We ran CAM-B3LYP+SOC on InK2Br5 in C2 (remark: without LO-TO splitting) and found that its top optical phonon is 217 cm⁻¹.
We ran r2SCAN+D3(BJ) on P8Se3S in P1 and found that its volume is 23.2 Å³ per atom.